UNi₂P₂ (I4/mmm, tetragonal), (100) surface plane, 5.6 Å thick film by LDA (remark: doubtful) → spin polarization P close to the Fermi level 54.02 %
SrMoF6 (Fm-3m), neutral Mo vacancy, 32-atom cell by r2SCAN (remark: doubtful: the run may have ended in a false, metastable or unconverged electronic or spin state) → spin polarization P close to the Fermi level 99.99 %, net μ_spin per cell 2 Bohr magnetons, largest on-site spin moment 0.843 Bohr magnetons
TaSnPtS₆ (P1, triclinic), vanadium substitutional on tantalum, 1 of 4 replaced by r2SCAN+rVV10 → spin polarization P close to the Fermi level -2.33 %, net μ_spin per cell 2.027 Bohr magnetons, largest on-site spin moment 2.087 Bohr magnetons
Ir2Ni5Pt7Ag2 (I-42m) by HSE03 → spin polarization P close to the Fermi level -32.33 %
YbNi4Cd (F-43m) by r2SCAN (remark: doubtful) → spin polarization P close to the Fermi level -56.63 %
MnAu₂Ga (Fm-3m, cubic), (110) surface plane, 4.5 Å thick film by HSE06 (remark: doubtful) → spin polarization P close to the Fermi level -17.11 %
Mg₄MnPd₅ (P4/mmm, tetragonal) by HSE12s (remark: not the ground state) → spin polarization P close to the Fermi level 0.69 %, largest on-site spin moment 4.558 Bohr magnetons
TaFePt2 (I4/mmm), (100) surface, 3.8 Å film by HSE06 (remark: doubtful) → spin polarization P close to the Fermi level 13.91 %